| crystal | space group | system | theory | remark | specific surface energy [J m⁻²] | lab value |
|---|---|---|---|---|---|---|
| trigonal CsGa3Th3Te3 | #162 | (0001)-oriented surface | r2SCAN+rVV10 | - | 0.18 | - |
| NaGdZn6V16O48 | C2 | (100) surface | r2SCAN meta-GGA | - | 0.67 | - |
| orthorhombic Hf2N (dihafnium nitride) | #58 | (110)-oriented surface | r2SCAN meta-GGA | - | 2.40 | - |
| FeB-type lanthanum monosilicide | - | (211)-oriented surface | r2SCAN+rVV10 | - | 1.10 | - |
| hexagonal tungsten monocarbide | #187 | (11-20)-oriented surface | r2SCAN meta-GGA | - | 4.04 | WC (P-6m2): mean surface energy 2.8 J/m² |
| rhombohedral La2OS | #166 | (10-11)-oriented surface | r2SCAN meta-GGA | - | 0.91 | - |
| monoclinic Tl2WO4 (thallium(I) tungstate) | #12 | (10-1)-oriented surface | r2SCAN+rVV10 | - | 0.27 | - |
| Ir2SnTe | Pmmn | (001) surface | r2SCAN meta-GGA | - | 0.58 | - |
| rhombohedral Rh2Ge3Te3 | #148 | (31-42)-oriented surface | r2SCAN+rVV10 | - | 1.09 | - |
| cubic K2LiGdH6 | #225 | (110)-oriented surface | r2SCAN+rVV10 | - | 0.33 | - |
| K7La5H2O10 | C2/m | (135) surface | r2SCAN meta-GGA | - | 0.45 | - |
| orthorhombic ordered Cd0.25Zn0.75O | #31 | (100)-oriented surface | r2SCAN+rVV10 | - | 1.26 | - |
| monoclinic AlMo3Si2(NH)2(OH)N6 | #8 | (110)-oriented surface | r2SCAN+D4 | may be polar | 3.17 | - |
| tetragonal W5Ge3 | #140 | (101)-oriented surface | r2SCAN meta-GGA | - | 1.56 | - |
| orthorhombic LiBa3Cu2Se3F3 | #59 | (302)-oriented surface | r2SCAN meta-GGA | - | 0.45 | - |
| SnGe4 | I41/a | (231) surface | r2SCAN+rVV10 | - | 1.13 | - |
| hexagonal La6PdGa2 | #189 | (10-12)-oriented surface | r2SCAN meta-GGA | - | 0.96 | - |
| orthorhombic CuInTeS | #24 | (011)-oriented surface, terminated at a different atomic plane | r2SCAN+rVV10 | - | 0.58 | - |
| pyrochlore Y2Ge2O7 | Fd-3m | (110) surface | r2SCAN meta-GGA | may be polar | 1.67 | - |
| ZrOSe | P213 | (211) surface | r2SCAN+rVV10 | - | 1.12 | - |
| VW2B4 | Immm | (112) surface | r2SCAN meta-GGA | - | 2.29 | - |
| cubic ordered RuGa0.5Al0.5 | #225 | (331)-oriented surface | r2SCAN meta-GGA | - | 2.43 | - |
| kyanite (Al2SiO5) | #2 | (100)-oriented surface | r2SCAN meta-GGA | - | 1.27 | - |
| Na2Ta5N8 | P2/m | (001) surface | r2SCAN meta-GGA | - | 0.91 | - |
| monoclinic BiCu2SbS4 | #11 | (013)-oriented surface | r2SCAN+D4 | - | 0.43 | - |
| monoclinic strontium monoaluminate | - | (011)-oriented surface | r2SCAN+rVV10 | - | 1.59 | - |
| monoclinic TlAgMgCdSe4 | #7 | (010)-oriented surface | r2SCAN meta-GGA | - | 0.31 | - |
| monoclinic CsGaSe2 | #12 | (20-1)-oriented surface | r2SCAN+rVV10 | - | 0.16 | - |
| rhombohedral Hf3Hg2N2 | #166 | (10-17)-oriented surface | r2SCAN meta-GGA | - | 1.09 | - |
| tetragonal Tl3ZnCl5 | #140 | (001)-oriented surface | r2SCAN+rVV10 | - | 0.32 | - |
| monoclinic Gd8Si4O19 | #4 | (10-2)-oriented surface | r2SCAN meta-GGA | - | 0.87 | - |
| orthorhombic Zr5Pt2In4 | #62 | (410)-oriented surface | r2SCAN meta-GGA | - | 1.64 | - |